{"formula": "Al substituting for Cu at the coincidence interface of Al-terminated θ-CuAl2(001) with Ta-terminated WC-type TaN(0001)", "case": "lowest-energy site, 1 antisite per 1.08 nm², 3:15 surface-cell coincidence, twist 15°, TaN strain 0.1% and -3.7%", "xc": "DFT (r2SCAN)", "remark": "an idealized interface, with no sites tried inside the TaN", "Al antisite to nearest Cu separation [Å]": 2.44, "shortest Al-Al bond length at the antisite atom [Å]": 2.56, "site volume of the Al antisite atom by Voronoi analysis [Å³]": 15.5}